Calculated properties

Formula & Space group & Case & Theory & Result \\
\hline
Pd$_{2}$Si & P$\bar{6}$2m & Fe$_{2}$P prototype, [2$\bar{1}$$\bar{1}$0] tensile loading, all other stresses zero & r²SCAN & transverse strain (perpendicular to the load and to [0001], at 1% tensile strain) -0.3 %; transverse strain (perpendicular to the load and to [0001], at 2.5% tensile strain) -1.0 %; transverse strain (perpendicular to the load and to [0001], at 5% tensile strain) -2.0 %; transverse strain (perpendicular to the load and to [0001], at 7.5% tensile strain) -2.8 %; transverse strain (perpendicular to the load and to [0001], at 10% tensile strain) -3.3 %; transverse strain (perpendicular to the load and to [0001], at 12.5% tensile strain) -3.7 % \\
Mo & Im$\bar{3}$m & ordered substitutional alloy with Hf occupying 1/16 of the Mo sites, uncharged Mo$_{15}$Hf ordered cell, symmetry Pm-3m, pulled along [100] under uniaxial stress & r²SCAN & transverse strain (along [010], at 13.4% tensile strain) -3.5 %; transverse strain (along [010], at 15% tensile strain) -4.1 %; transverse strain (along [010], at 17.5% tensile strain) -4.9 % \\
W & Im-3m & ordered alloy with Zr on 1 of 16 W sites, neutral W15Zr cell of symmetry Pm-3m, in tension along [100], other stresses relaxed & r²SCAN & transverse strain (along [010], at 15% tensile strain) -4.2 %; transverse strain (along [010], at 17.5% tensile strain) -5.1 %; transverse strain (along [010], at 20% tensile strain) -5.9 % \\
Ni3Al & Pm-3m & L12 structure, in tension along [110], other stresses relaxed & GGA-PBEsol & transverse strain (perpendicular to the load and to [001], at 1% tensile strain) 0.1 %; transverse strain (perpendicular to the load and to [001], at 2.5% tensile strain) 0.3 %; transverse strain (perpendicular to the load and to [001], at 5% tensile strain) 0.7 %; transverse strain (perpendicular to the load and to [001], at 6.2% tensile strain) 1.1 %; transverse strain (perpendicular to the load and to [001], at 7.5% tensile strain) 1.4 %; transverse strain (perpendicular to the load and to [001], at 10% tensile strain) 2.3 % \\